DFT results

GGA-PBE run on TaVN2 [Cm, monoclinic] (remark: doubtful: it includes the strain energy of another functional's geometry) finished: formation energy from the elements = -0.8 eV/atom
TPSS run on PbCdTe2 [P3m1, trigonal] (remark: doubtful: it includes the strain energy of another functional's geometry) finished: formation energy from the elements = -0.3 eV/atom
SevenNet-l3i5 (machine-learned potential) run on Ba2BiNbO6 [P4/mmm, tetragonal] finished: formation energy from the elements = -2.3 eV/atom
PET-OMat-S (machine-learned potential) run on Ta2TiC2 [R-3m, rhombohedral] finished: formation energy from the elements = -0.8 eV/atom